Simulation summary

r²SCAN+rVV10//rev-vdW-DF2 run on elementary step SiCl2* + * → SiCl* + Cl* on Mo(111) (remark: not checked against measurements) finished: ΔE of reaction with adsorbates at infinite separation = -1.48 eV
rev-vdW-DF2 run on the reaction CH2CHCHCH2* → CH2CHCHCH* + H* on Ru(10-15) (remark: not checked against measurements) finished: ΔE of reaction with adsorbates at infinite separation = 0.27 eV